First-principles data

According to PBE+D3(BJ), a two-dimensional structure of monoclinic TiSnSe4 (P2/m) (2 ML) has a work function Φ of 5.73 eV. At the PBE level, monoclinic Sr2Zr2Ir4Ga (C2/m) shows a unit-cell edge length a of 10.99 Å, a lattice parameter b of 4.068 Å, a unit-cell parameter c of 8.975 Å and a conventional unit cell angle β of 109.1 degrees.